First-principles data

When an As(Si) center in CrB-type yttrium monosilicide (1/16 substitution) is calculated with r2SCAN+SOC (remark: doubtful: it includes the strain energy of another functional's geometry), the substitution energy is -0.60 eV.
We ran DFT (PBEsol) on a neutral V(Nb) center in W₇Nb (space group R3̄m, #166) (32-atom simulation cell, Nb-rich chemical potentials) and found that its ΔEf is 3.99 eV.